compound	space group	method	magnetization M [μB/atom]
GeSi<sub>4</sub>O<sub>10</sub>	P4/mcc	r2SCAN	0.00
KCuMnSe2	Cccm	PBE	0.00
Tl<sub>3</sub>Au	Pm-3m	r2SCAN	0.00
MnCuNaS<sub>2</sub>	P3m1	PBE	0.00